formula; symmetry; system; method; remark; result; lab value
SmCu2In; Fm-3m; (110) surface, 7.1 Å film; DFT (PBEsol); not the ground state; "mean distance to the nearest neighbour 2.757 Å; distance between the film's outermost nuclei 5.158 Å; shortest distance between two atoms 2.715 Å"; -
Ga2Zr2Hf; P4/mbm; -; DFT-LDA; doubtful: it includes the strain energy of another functional's geometry; formation energy -0.56 eV per atom; -
zinc metatitanate(100) surface; P-1; 9.9 Å thick; r2SCAN+D3(BJ); -; electron affinity 3.20 eV; -
Y3ScAl4O12; Pm; -; DFT (PBEsol); doubtful; electron effective mass 4.14 electron masses; -
baddeleyite-type titanium dioxide(010) surface; -; 9.7 Å thick; DFT-LDA; -; ionization energy 4.48 eV; TiO2 (anatase, I41/amd): ionisation energy = 7.3 eV (valence band maximum relative to vacuum)
VMgN2(10-10) surface; R-3m; 4.2 Å thick; r2SCAN meta-GGA; -; "density of states within about 0.2 eV of the Fermi level 0.256 states/eV per atom; spin polarisation near the Fermi level 98.82 %; largest spin moment on one atom 1.073 μB"; -
Al5Cu2NiRu6; P4mm; iron at the ruthenium position (FeRu) (site 3 of 6), x_Fe = 16.7%; HSE06 hybrid DFT; doubtful: the cells may be in different spin or electronic states, so their differences needn't come from the stated change; "density of states within about 0.4 eV of the Fermi level 0.397 states/eV per atom; net spin moment of the cell 6.117 μB"; -
ordered VSnS2.5Se1.5; Pm; -; r2SCAN meta-GGA; -; "density of states within about 0.4 eV of the Fermi level 0.433 states/eV per atom; spin polarisation near the Fermi level 67.04 %; largest spin moment on one atom 1.303 μB"; -
AlCoNb; Amm2; -; r2SCAN meta-GGA; -; "lattice constant a 7.909 Å; lattice constant b 4.996 Å; lattice constant c 8.423 Å"; -
vanadium diselenide; R3m; 2D sheet, layer count 1; DFT-LDA; -; magnetic moment 0.29 μB per atom; -
Cu5Au; P-62m; -; AM05; -; density of states within about 0.4 eV of the Fermi level 0.312 states/eV per atom; -
CdNaPS4(100) surface; I-4; 9.6 Å thick; HSEsol; -; calculated smallest direct gap 3.584 eV; -